Within LDA on PBEsol geometries, Ru lattice sites left vacant at random in RuAl (ruthenium monoaluminide) (Pm-3m, no. 221) (Ru-site fraction 12%, overall site fraction 6.1/100) is found to have a density of states at the Fermi level of 0.76 states/(eV atom). Within r²SCAN, an unsupported nanowire of diameter 1.26 nm with its axis along [001], made of NiSi (nickel monosilicide) (Pnma, no. 62) (58 atoms per unit cell, composition Ni29Si29) (remark: partly reconstructed from the ideal cut) is found to have a density of states at the Fermi level of 0.364 states/(eV atom). amorphous Ir65C35 (a-Ir65C35) (liquid-quenched) was studied in PBEsol (remark: some light atoms bonded to each other; a learned potential made the glass), where its density of states at the Fermi level equals 0.58 states/(eV atom). Within r²SCAN, a free-standing 0.58 nm diameter [100] nanowire of RhAl (Pm-3m) (6 atoms per repeat, as Al3Rh3) is found to have a density of states at the Fermi level of 0.430 states/(eV atom).